Crystal  System  Method  Remark  Reaction energy for initial slab + free projectile → relaxed slab + outgoing species at rest [eV]
Si(100)-(2×1):Cl with one Cl per dimer Si atom  one impact of a neutral 35 eV Ar atom, incident along the normal, aimed at a point 0.1 Å from the highest atom, which is Cl, on a line that passes 0.10 Å from Cl 1.9 Å above the top and 0.67 Å from Si at the top, slab at 0 K  r2SCAN+rVV10 on r2SCAN geometries  not checked against measurements; one trajectory, not a mean  8.91